formula, space group, theory, remark, total magnetic moment per atom [Bohr magnetons per atom]
Zr8BN7, Fm-3m, r2SCAN, -, 0.00
Co4LaCaAs4, P4/mmm, r2SCAN, the magnetic order is undecided, 0.38
Ag2Y5Si2, Cmce, r2SCAN, -, 0.00
Re2NbTi, Fm-3m, r2SCAN, -, 0.00
V8Mg7AgO16, P-1, r2SCAN, -, 0.00
MnCa5O6, C2/m, r2SCAN+U, -, 0.00
ScY3O6, Ia-3, r2SCAN+rVV10, -, 0.00
Tb3NS3, Pnma, HSE06, 4f moments left out, 0.00
CsGdHgTe3, Cmcm, r2SCAN+rVV10, -, 0.00
PtSeS, P3m1, r2SCAN+rVV10, -, 0.00
Hf4ZnN2, Cmcm, r2SCAN+rVV10, -, 0.00
Mn3CoB4, Pm, r2SCAN, -, 0.84